With r2SCAN+rVV10, we obtain for monoclinic Ni₂MnSe₃ (P2₁/m) an occupation n_3d per Ni atom of 8.7, a centre of gravity of the occupied Ni 3d states with respect to the Fermi energy of -2.33 eV, an occupation n_3d per Mn atom of 5.5, a centre of gravity of the occupied Mn 3d states with respect to the Fermi energy of -3.20 eV, an occupation n_4p per Se atom of 4.6 and a centre of gravity of the occupied Se 4p states with respect to the Fermi energy of -3.82 eV.
Calculations on monoclinic Y₂Pd₃Ag₂ (C2/m) with DFT (r2SCAN) yield a position of the reflectivity dip of 440 nm and a R at the reflectance dip of 39 %.
With DFT (r2SCAN), we obtain for Pu2Hf2O5S2 (I4/mmm) a magnitude of the Pu spin magnetic moment with spin-orbit coupling of 4.40 Bohr magnetons and a total spin magnetic moment with spin-orbit coupling of 9.75 μB per formula unit.
With DFT (r2SCAN), we obtain for Cu2MnGe (P4/mmm) a Mn quadrupolar coupling constant C_Q (absolute value) of 14.9 MHz, a highest NQR transition frequency for Mn of 4.48 MHz, a V_zz(Ge) of 7.41 ×10²¹ V/m², a quadrupole asymmetry parameter for germanium of 0.00, a Ge quadrupolar coupling constant C_Q (absolute value) of 35.1 MHz and a highest NQR transition frequency for Ge of 5.85 MHz.